Computed values

With HSE06, with r2SCAN's spin-orbit correction, we obtain for monoclinic HfO₂ a calculated band gap in the photodiode of 5.68 eV.